Calculated properties

With r2SCAN+rVV10, we obtain for As2Bi4S3 (space group P-3m1) a calculated smallest valence-to-conduction band gap at the same k-point of 0.921 eV.

With PBEsol, we obtain for SiTi2 (space group Immm) a ρ(300 K) of 35.3 μΩ cm.

With r2SCAN+rVV10, we obtain for HgMnO2Se2Sr2 (space group Cm) a calculated electronic band gap of 1.07 eV.

Calculations on Au6Nb2Ta (space group R-3m) with PET-MAD-S 1.6 (machine-learned potential) yield a compression modulus of 172 GPa.

With r2SCANh, we obtain for Al2As2In3P3 (space group Imm2) (ε_biax = +2% in the (001) plane, all other strains zero) a calculated electronic band gap of 1.57 eV.

Calculations on Bi2O8SbV (space group I-4) with N12 yield a CBM effective mass of 2.61 mₑ.

With LDA, we obtain for TiSn2Se6 (space group C2/m) a DOS near EF (about ±0.2 eV) of 0.296 states/eV per atom.

With r2SCAN, we obtain for CuGeIn2Sr (space group I4mm) a calculated electronic band gap of 0.00 eV.

With PBEsol, we obtain for AgCa2IO6 (space group R3) (under uniaxial strain of +4.5% in the [1-100] direction, other dimensions fixed) a static k value of 10.0.

Calculations on AlIn5N6 (space group R3) with r2SCAN yield a calculated electronic band gap of 0.61 eV.

With v2-sregTM, we obtain for ZrSi2CGe2 (space group Imm2) (+3% biaxial strain in the (100) plane) a DOS near EF (about ±0.2 eV) of 0.316 states/eV per atom.

With PET-OMat-S (machine-learned potential), we obtain for Pb4S6SeTe (space group R3m) an elastic constant C44 of 2.96 GPa, a ν (Hill average) of 0.386, a polycrystalline longitudinal elastic wave velocity vl of 1.785 km s⁻¹, a transverse wave speed cT in a polycrystalline solid of 0.769 km s⁻¹ and a θD from the mean sound velocity of 81.73 K.

With PBEsol, we obtain for MnP-type PdSi (biaxially strained by -2.4% in the (100) plane) a DOS near EF (about ±0.2 eV) of 0.271 states/eV per atom and an average in-plane normal stress (+ tensile, − compressive) of -5.639 GPa.

With PBEsol, we obtain for Se2TeZn3 (space group C222) a frequency of the lowest Γ-point optical mode (negative values denote imaginary frequencies) of 41.78 1/cm, an isotropic average of the lattice thermal conductivity tensor at 300 K of 4.091 W/mK and a direction-averaged lattice contribution to the thermal conductivity at 300 K with every element isotopically pure of 4.149 W/mK.

Calculations on Cd5HgSSe5 (space group R3) with PBEsol yield a frequency of the lowest Γ-point optical mode (negative values denote imaginary frequencies) of 29.30 1/cm.

Calculations on RhTi2 (space group I4/mmm) (under uniaxial strain of -2% in the [001] direction) with PBEsol (remark: without LO-TO splitting) yield an ω_max(Γ) of 350 1/cm.